DFT results

LDA run on Ga3B3As2N4 [No. 8] (remark: doubtful: it includes the strain energy of another functional's geometry) finished: formation energy referenced to the P3m1 phases of GaBN2 and GaBAs2 = 238.5 meV per atom